formula  case  functional  average Bader charge of O [e]
Hf₀.₅Zr₀.₅O₂ (polar orthorhombic, Pca2_1) co-doped with Al on 6.25% and Gd on 6.25% of cation sites, with charge-compensating vacancies on 3.12% of the O sublattice  fully relaxed Hf₁₄Zr₁₄Al₂Gd₂O₆₂ supercell, one special quasi-random structure  r2SCAN+rVV10  -1.38